First-principles data

At the HSE06 (relaxed in HSE06) level, H_i in amorphous InGaZnO4 generated with a cooling rate of 270 K/ps (mean value over the sites) (remark: a learned potential made the glass; not checked against measurements; the RPA puts such levels lower in energy) shows a charge transition level ε(+1/-1) below the CBM with the -1 state restricted to the hydride of -0.76 eV.